Crystal	Case	Theory	Remark	ΔE_rxn (electronic) [eV]	ΔG_rxn (200 °C, each gas at 1 bar) [eV]	ΔG_rxn (300 °C, each gas at 1 bar) [eV]	ΔG_rxn (400 °C, each gas at 1 bar) [eV]
the reaction 2 MoF6(g) + 4 (CH3)2NNH2(g) → Mo2N(s) + 4 CH3NCH2(g) + 3/2 N2(g) + 12 HF(g)	-	optB88-vdW//rev-vdW-DF2	this method missed its lab check, putting depositions too far uphill	4.40	-4.58	-6.27	-7.96
the reaction Ir(C2H4)2(acac)(g) + 7/2 O2(g) → Ir(s) + 9 CO(g) + 15/2 H2(g)	acac: acetylacetonate	rev-vdW-DF2	this method missed its lab check, putting depositions too far uphill	-2.73	-12.64	-14.31	-16.00